First-principles data

1. ordinary Si-Si bond near the interface between SiO<sub>2</sub> and Si(001) (model 2), 1.9 Å into the Si from interface 1, total charge 0, reaction: Si-Si + HCl → Si-Cl + H-Si: RPBE (remark: one path at one site in one model; not checked against measurements) energy of the initial state relative to the neutral site alone and HCl in the gas 1.49 eV, energy of the transition state relative to the neutral site alone and HCl in the gas 2.24 eV, energy of the final state relative to the neutral site alone and HCl in the gas 0.98 eV